(101) surface of α-cristobalite SiO2 with 4.9 Q³ silanols/nm², band of the Mo-O stretch of O bonded to Mo (one mode per cell) at the reacting site after the step O-MoOCl3* + NH3 → O-MoOCl2(NH2)* + HCl (earlier: MoOCl4 binds at O-H and loses Cl as HCl), A_cell = 1.6 nm² / PBEsol (remark: such values missed their lab check in r2SCAN+rVV10; the product may have lower forms) / harmonic frequency: 1047 cm⁻¹
amorphous Si3N4 surface carrying 4.3 × 10¹⁴ NH2/cm² and 4.3 × 10¹⁴ NH/cm², band of the antisymmetric N-C stretch of CH3 bonded to N (mixed with the rock of CH3 bonded to N; the lower in wavenumber of 2 such; one mode per cell) at the reacting site after the step N-H* + Hf(NMe2)4 → N-Hf(NMe2)3* + HNMe2, A_cell = 1.2 nm² / PBEsol (remark: such values missed their lab check in r2SCAN+rVV10; one small patch, and a learned potential made the glass; the product may have lower forms) / harmonic frequency: 1015 cm⁻¹
cubic diamond (C), H_i–Sn_C complex, charge +1, nearly C3v symmetry, local vibrational mode: the highest of 2, mainly a stretch of C-H / HSE06 at r2SCAN's lattice / harmonic vibrational frequency: 3289 cm⁻¹
clean Si(001)-2×1, band of the scissor of GeH2 bonded to Ge (mixed with the scissor of GeH2 bonded to two Ge; one mode per cell) at the reacting site after the step Ge2H6(g) → Ge2H5* + H* (at the two atoms of one dimer (bare Ge and bare Ge)), 2.4 nm² cell / PBEsol (remark: the product may have lower forms) / harmonic frequency: 798 cm⁻¹
clean Rh(111) surface, band of the rock of CH3 bonded to N (the 3rd highest in wavenumber of 3 such; one mode per cell) at the reacting site before the step NMe2* + H* → HNMe2 (earlier: HNMe2 dissociates at a bond to H), A_cell = 1.0 nm² / rev-vdW-DF2 (remark: such values missed their lab check in r2SCAN+rVV10) / harmonic frequency: 1034 cm⁻¹
diamond-cubic Ge, Si_Ge–P_Ge complex, at the measured lattice, charge +1, C3v symmetry, local vibrational mode: the 3rd highest of 3, 2-fold degenerate / RPBE / harmonic vibrational frequency (64-site supercell, single k-point): 330 cm⁻¹
hexagonal La2O3, F_O–Al_La complex, charge +1, at a 6-fold site of O, Cs symmetry, local vibrational mode: the highest of 4, mainly a stretch of O-Al / RPBE at r2SCAN's lattice (remark: its lab check passed, but had no case like this) / harmonic vibrational frequency (70-site supercell, single k-point): 651 cm⁻¹
hydroxylated monoclinic HfO2(-111), with 2.3 terminal OH and 2.3 bridging OH per nm², loss peak (mostly the O-H stretch of hydrogen-bonded OH bonded to two Hf) in the infrared difference spectrum (after less before, reacting groups only, field normal to the surface, 20 cm-1 line width) of the step O-H* + Ru(EtCp)(dmpd) → O-Ru(EtCp)* + Hdmpd (dmpd = 2,4-dimethylpentadienyl), 1.3 nm² cell / r2SCAN+rVV10 (remark: such values missed their lab check in r2SCAN+rVV10; the product may have lower forms) / harmonic frequency: 3112 cm⁻¹